Calculated properties

solid Mo(C5H4tBu)2H2, crystalline molecular solid, P$\bar{1}$ symmetry, primitive-cell Z = 2
functional: r2SCAN-D4//rev-vdW-DF2
remark: the same calculation in rev-vdW-DF2 missed its lab check on differences between like compounds
static energy of sublimation ΔE$_{sub}$, phonons and molecular vibrations excluded: 107.1 kJ mol⁻¹
subl. enthalpy (298 K, ΔE$_{static}$ − 2RT approximation): 102.1 kJ mol⁻¹
DFT-D4 dispersion term in the electronic sublimation energy: 73.9 kJ mol⁻¹

solid W(C5H12N2S)(CO)5 (C5H12N2S has SMILES CN(C)C(=S)N(C)C), crystalline molecular solid, P21/c symmetry, primitive-cell Z = 4
functional: rev-vdW-DF2
remark: this method missed its lab check on differences between like compounds; this functional's sublimation energies depend on the pseudopotentials
static energy of sublimation ΔE$_{sub}$, phonons and molecular vibrations excluded: 134.1 kJ mol⁻¹
molar sublimation enthalpy Δ_subH_m(298 K): 128.6 kJ mol⁻¹
ΔE (crystal → unrelaxed gas-phase molecules): 139.8 kJ mol⁻¹
energy change on relaxing an isolated molecule from its crystal geometry: -5.7 kJ mol⁻¹

solid Rh(C7H9O2)3 (C7H9O2 has SMILES CC(=O)C1=C([O-])CCC1), molecular crystal, space group P21/c, 4 formula units per primitive cell, hypothetical packing copied from the Al analogue
functional: r2SCAN+rVV10//rev-vdW-DF2
remark: the same calculation in rev-vdW-DF2 missed its lab check on differences between like compounds
static energy of sublimation ΔE$_{sub}$, phonons and molecular vibrations excluded: 196.0 kJ mol⁻¹
subl. enthalpy (298 K, ΔE$_{static}$ − 2RT approximation): 191.1 kJ mol⁻¹

sublimation Ga2(OSiMe3)2H4(s) → Ga2(OSiMe3)2H4(g), molecular crystal, space group C2/c, Z = 2 in the primitive cell, hypothetical structure based on the Al analogue
functional: rev-vdW-DF2
remark: this method missed its lab check on differences between like compounds; this functional's sublimation energies depend on the pseudopotentials
static energy of sublimation ΔE$_{sub}$, phonons and molecular vibrations excluded: 83.3 kJ mol⁻¹
subl. enthalpy (298 K, ΔE$_{static}$ − 2RT approximation): 78.3 kJ mol⁻¹
ΔE (crystal → unrelaxed gas-phase molecules): 94.9 kJ mol⁻¹
energy change on relaxing an isolated molecule from its crystal geometry: -11.6 kJ mol⁻¹

solid Ti(C7H7)(C5H5) (C7H7 has SMILES C1=CC=C[CH-]C=C1), molecular crystal, space group Pnma, 4 formula units per primitive cell, hypothetical packing copied from the Zr analogue
functional: r2SCAN+rVV10//rev-vdW-DF2
remark: the same calculation in rev-vdW-DF2 missed its lab check on differences between like compounds
static energy of sublimation ΔE$_{sub}$, phonons and molecular vibrations excluded: 107.4 kJ mol⁻¹
molar sublimation enthalpy Δ_subH_m(298 K): 101.4 kJ mol⁻¹

solid Ba(C9H23N3)(C2H12B2N)2 (C9H23N3 has SMILES CN(C)CCN(C)CCN(C)C, C2H12B2N has SMILES [BH3-][N+]([BH3-])(C)C), crystalline molecular solid, P21/c symmetry, primitive-cell Z = 4
functional: rev-vdW-DF2
remark: this method missed its lab check on differences between like compounds; this functional's sublimation energies depend on the pseudopotentials
static energy of sublimation ΔE$_{sub}$, phonons and molecular vibrations excluded: 155.6 kJ mol⁻¹
subl. enthalpy (298 K, ΔE$_{static}$ − 2RT approximation): 150.6 kJ mol⁻¹
ΔE (crystal → unrelaxed gas-phase molecules): 163.3 kJ mol⁻¹
energy change on relaxing an isolated molecule from its crystal geometry: -7.7 kJ mol⁻¹

solid Mo(C4H6)3 (C4H6 has SMILES C=CC=C), molecular crystal, space group P63/m, 2 formula units per primitive cell, an ordered model of a disordered crystal
functional: PBE0-D4//rev-vdW-DF2
remark: the same calculation in rev-vdW-DF2 missed its lab check on differences between like compounds
static energy of sublimation ΔE$_{sub}$, phonons and molecular vibrations excluded: 80.9 kJ mol⁻¹
molar sublimation enthalpy Δ_subH_m(298 K): 76.1 kJ mol⁻¹
DFT-D4 dispersion term in the electronic sublimation energy: 93.0 kJ mol⁻¹

solid Zr(C9H13)(C5H5)Cl2 (C9H13 has SMILES CCCCc1ccc[cH-]1), molecular crystal, space group Pna21, 4 formula units per primitive cell
functional: PBE0-D4//rev-vdW-DF2
remark: the same calculation in rev-vdW-DF2 missed its lab check on differences between like compounds
static energy of sublimation ΔE$_{sub}$, phonons and molecular vibrations excluded: 113.0 kJ mol⁻¹
subl. enthalpy (298 K, ΔE$_{static}$ − 2RT approximation): 108.0 kJ mol⁻¹
DFT-D4 dispersion term in the electronic sublimation energy: 104.5 kJ mol⁻¹